Calculations on the (001) surface of Sr2IrN2 (I4/mmm) (12.4 Å film) with HSEsol yield a calculated band gap E$_g$ of 0.0 eV.

With HISS+SOC, we obtain for the (100) surface of LaPtAuSi2 (P4/nmm) (6.5 Å film) a calculated band gap E$_g$ of 0.0 eV.

Calculations on Ag$_2$Ca$_4$GaZn (R-3m, rhombohedral) with HSEsol yield a calculated band gap E$_g$ of 0.0 eV.

With DFT-r2SCAN, we obtain for the (100) facet of AlCaPt$_2$Sc (I-4m2, tetragonal) (6.2 Å film) a calculated band gap E$_g$ of 0.0 eV.

Calculations on Mg4Pt4ZnIn3 (P-43m) with DFT-HSE06 yield a calculated band gap E$_g$ of 0.0 eV.

Calculations on BrTeY (Pmmn, orthorhombic) with HSE03 yield a calculated band gap E$_g$ of 1.9 eV.

Calculations on the (010) facet of ordered W$_{0.6}$Mo$_{0.4}$ (Fmmm, orthorhombic) (8.9 Å film) with DFT-PBEsol yield a calculated band gap E$_g$ of 0.0 eV.

Calculations on the (11-20) facet of Cl$_2$FrK (R-3m, rhombohedral) (11.7 Å film) with DFT-PBEsol yield a calculated band gap E$_g$ of 4.0 eV.